Computed values

[transition-state theory on rev-vdW-DF2//r2SCAN+rVV10 (no better than guessing on published processes)] bare ruthenium(0001) versus amorphous SiO2, OH coverage 4.1 nm⁻², initial uptake of MoCl5 after the inhibitor trimethoxy(propyl)silane (100 Pa; a full layer wherever it stays), p_precursor = 10 Pa (remark: this method missed its lab check on sticking probabilities; first steps on ideal surfaces, not a film's selectivity; one patch of a glass that a learned potential made; the slab has a lower form; this approach missed its lab check on selectivity; uptake on Ru(0001) may be too high; uptake on SiO2 may be too low): log10 of the uptake rate on Ru(0001) over that on SiO2 (250 °C) = 2.0, log10 of the uptake rate on Ru(0001) over that on SiO2 (400 °C) = 2.5, log10 of the uptake rate on Ru(0001) over that on SiO2 (550 °C) = 2.8